First-principles data

crystal  symmetry  system  functional  result  experimental value
NdZnAsO  P4/nmm, No. 129  -  hybrid DFT (HSE06)  mass per unit volume 6.72 g cm⁻³; ΔE vs. competing phases -78 meV atom⁻¹  -
La5Ni2Pd2In  P2/m  -  DFT (r2SCAN)  mass per unit volume 7.52 g cm⁻³; ΔE vs. competing phases 38 meV atom⁻¹; cohesive energy of the solid 4.50 eV per atom; D(E_F) 0.81 per eV per atom  -
TiTaIr2  P4/mmm, No. 123  -  DFT (r2SCAN)  mass per unit volume 16.51 g cm⁻³; ΔE vs. competing phases 60 meV atom⁻¹; cohesive energy of the solid 7.48 eV per atom; D(E_F) 0.75 per eV per atom  -
KBaZrTaO6  F-43m, No. 216  -  DFT (r2SCAN)  mass per unit volume 6.53 g cm⁻³; ΔE vs. competing phases -15 meV atom⁻¹; cohesive energy of the solid 6.64 eV per atom  -
BaClF  Pnma, No. 62  -  DFT (r2SCAN)  mass per unit volume 4.69 g cm⁻³; ΔE vs. competing phases 25 meV atom⁻¹; cohesive energy of the solid 5.02 eV per atom  BaClF (phase not stated): density = 4.51 g/cm³ (291 K, tetragonal)
NbS2Cl2  C2/m, No. 12  -  optB86b-vdW  mass per unit volume 3.51 g cm⁻³; ΔE vs. competing phases -38 meV atom⁻¹  density = 3.45 g/cm³ (monoclinic, X-ray density)
CdZn3Ga4Sb4Te4  Cm  -  r2SCAN+rVV10  mass per unit volume 5.66 g cm⁻³; ΔE vs. competing phases 29 meV atom⁻¹; cohesive energy of the solid 2.82 eV per atom  -
Sn3Ta7O20  C2/c, No. 15  -  DFT (r2SCAN)  mass per unit volume 8.34 g cm⁻³; ΔE vs. competing phases 37 meV atom⁻¹; cohesive energy of the solid 6.82 eV per atom; D(E_F) 0.17 per eV per atom  -
Ba2Sc4Os2SnGe  P4/nmm, No. 129  -  DFT (r2SCAN)  mass per unit volume 6.73 g cm⁻³; ΔE vs. competing phases 3 meV atom⁻¹; cohesive energy of the solid 5.03 eV per atom; D(E_F) 0.09 per eV per atom  -
Na2CN2  C2/m, No. 12  -  DFT (r2SCAN)  mass per unit volume 2.24 g cm⁻³; ΔE vs. competing phases -161 meV atom⁻¹; cohesive energy of the solid 4.45 eV per atom  -
Y2Te3  R-3m, No. 166  -  vdW-DF3-opt2  mass per unit volume 5.52 g cm⁻³  -
CaIn2O4  Fd-3m, No. 227  -  DFT (r2SCAN)  mass per unit volume 5.55 g cm⁻³; ΔE vs. competing phases 15 meV atom⁻¹; cohesive energy of the solid 4.84 eV per atom  -
ScOs3Be2Al6  P6/mmm, No. 191  -  DFT (r2SCAN)  mass per unit volume 7.83 g cm⁻³; cohesive energy of the solid 5.20 eV per atom; D(E_F) 0.27 per eV per atom  -
Hf3Mo6C8  P-31m, No. 162  -  DFT (r2SCAN)  mass per unit volume 10.22 g cm⁻³; ΔE vs. competing phases 123 meV atom⁻¹; cohesive energy of the solid 7.07 eV per atom; D(E_F) 0.60 per eV per atom  -
SrBi12Sc10ZrO36  P1, No. 1  -  DFT (r2SCAN)  mass per unit volume 7.33 g cm⁻³; cohesive energy of the solid 5.47 eV per atom  -
BeAl2SiN4  I-4, No. 82  -  DFT (r2SCAN)  mass per unit volume 3.26 g cm⁻³; ΔE vs. competing phases 39 meV atom⁻¹; cohesive energy of the solid 5.83 eV per atom  -
LiZr3Pd2N  Pmma, No. 51  -  DFT (r2SCAN)  mass per unit volume 7.20 g cm⁻³; ΔE vs. competing phases 146 meV atom⁻¹; cohesive energy of the solid 5.34 eV per atom; D(E_F) 0.73 per eV per atom  -
ZrSi2-type HfGe2  -  -  DFT (r2SCAN)  mass per unit volume 10.07 g cm⁻³; ΔE vs. competing phases -20 meV atom⁻¹; cohesive energy of the solid 5.19 eV per atom; D(E_F) 0.26 per eV per atom  -
CsNa2Th4Mg6P6N4F  I4/mmm, No. 139  -  r2SCAN+rVV10  mass per unit volume 5.23 g cm⁻³; ΔE vs. competing phases 7 meV atom⁻¹; cohesive energy of the solid 4.79 eV per atom  -
Pt2ZrIn  P63/mmc  -  DFT (r2SCAN)  mass per unit volume 13.21 g cm⁻³; ΔE vs. competing phases 10 meV atom⁻¹; cohesive energy of the solid 5.82 eV per atom; D(E_F) 0.52 per eV per atom  -
La2CoAlO6  P21/c, No. 14  NSP calculation  DFT (r2SCAN)  mass per unit volume 6.98 g cm⁻³; cohesive energy of the solid 6.41 eV per atom  -
Ta4CN3  P63/mmc, No. 194  -  DFT (r2SCAN)  mass per unit volume 14.83 g cm⁻³; ΔE vs. competing phases 77 meV atom⁻¹; cohesive energy of the solid 7.84 eV per atom; D(E_F) 0.24 per eV per atom  -
VFeB6  Pmn21, No. 31  -  DFT (r2SCAN)  mass per unit volume 4.81 g cm⁻³; ΔE vs. competing phases 38 meV atom⁻¹; cohesive energy of the solid 6.13 eV per atom; D(E_F) 0.17 per eV per atom  -
Si2O3Cl2  C2, No. 5  -  r2SCAN+rVV10  mass per unit volume 2.08 g cm⁻³; cohesive energy of the solid 5.45 eV per atom  -
InHf29N40  Cm, No. 8  -  DFT (r2SCAN)  mass per unit volume 10.55 g cm⁻³; ΔE vs. competing phases 36 meV atom⁻¹; cohesive energy of the solid 7.19 eV per atom; D(E_F) 0.16 per eV per atom  -
Hf3Ir2CuInSb2  Imm2, No. 44  -  DFT (r2SCAN)  mass per unit volume 12.05 g cm⁻³; ΔE vs. competing phases 28 meV atom⁻¹; cohesive energy of the solid 5.72 eV per atom  -
B2O3  I4/mcm, No. 140  -  DFT (r2SCAN)  mass per unit volume 2.13 g cm⁻³; ΔE vs. competing phases 70 meV atom⁻¹; cohesive energy of the solid 6.65 eV per atom  B2O3 (amorphous): density = 1.8 g/cm³; B2O3 (phase not stated): cohesive energy = 754.43 kcal/mol (single crystal, atomization enthalpy at 298.15 K)
ZnWO4  P2/c, No. 13  -  DFT (r2SCAN)  mass per unit volume 7.91 g cm⁻³; ΔE vs. competing phases -54 meV atom⁻¹; cohesive energy of the solid 5.61 eV per atom  density = 7.872 g/cm³ (sanmartinite (wolframite type), 298 K, X-ray density, X-ray diffraction)
ZrI2  P63/mmc, No. 194  -  rev-vdW-DF2  mass per unit volume 6.21 g cm⁻³  -
Bi2Ge2O7  I-42d, No. 122  -  DFT (r2SCAN)  mass per unit volume 8.46 g cm⁻³; ΔE vs. competing phases 88 meV atom⁻¹; cohesive energy of the solid 4.47 eV per atom  -
V3Te2Br4  P-3m1, No. 164  -  r2SCAN+rVV10  mass per unit volume 5.26 g cm⁻³; ΔE vs. competing phases 42 meV atom⁻¹; cohesive energy of the solid 3.85 eV per atom; D(E_F) 0.16 per eV per atom  -
Cd3TeO6  R-3, No. 148  -  DFT (r2SCAN)  mass per unit volume 6.88 g cm⁻³; ΔE vs. competing phases -60 meV atom⁻¹; cohesive energy of the solid 3.57 eV per atom  -